First-principles data

DFT (r2SCAN) gives Ti5Ta2Al2 (C2/m) a states at Fermi level with spin-orbit coupling of 0.76 per eV per atom and a cohesive energy with spin-orbit coupling of 5.23 eV/atom.

DFT (r2SCAN) gives silver tungstate (Ag2WO4) (Pnnm, no. 58) an electron mass (along a) of 0.33 m_e and an electron mass (along b) of 2.6 m_e.

DFT (r2SCAN) predicts that AsP3O9 (Cc) has an energy above hull of 12 meV/atom, a cohesive energy of 4.96 eV/atom and a density of 3.12 g/cm³.

r2SCAN+U gives bismuth nickel zirconium oxide (Bi2NiZrO6) (P2_1/c, no. 14) a bulk modulus of 156 GPa.

DFT (r2SCAN) gives intermetallic Mg2AuZn (Fm-3m, no. 225) a mean Bader basin volume (Mg) of 5.9 Å³, a mean Bader basin volume (Au) of 34.2 Å³ and a mean Bader basin volume (Zn) of 23.1 Å³.

DFT (r2SCAN) gives intermetallic ScMnZn11 (C2/m, no. 12) a nearest neighbours (Zn–Zn) of 2.52 Å, a nearest neighbours (Mn–Zn) of 2.55 Å and a nearest neighbours (Sc–Zn) of 3.05 Å.

DFT (r2SCAN) gives niobium copper phosphide (Nb2CuP) (P2_1/m, no. 11) a permittivity at 633 nm (ε1) of 4.6 and a permittivity at 633 nm (ε2) of 23.

DFT (r2SCAN) gives Ag2GaBO4 (I-4, no. 82) an elastic constant (C16) of -2.9 GPa.